Calculated properties

LuCuO₂ (R3̄m), -1% biaxial strain in the (10-10) plane by r2SCAN meta-GGA => lowest q = 0 optical phonon frequency ν_opt (minus sign if imaginary) 111.9 cm-1
Ti₂Bi (I4/mmm), +3% biaxial strain in the (100) plane by PET-OMat-S (machine-learned potential) => lowest q = 0 optical phonon frequency ν_opt (minus sign if imaginary) 55.87 cm-1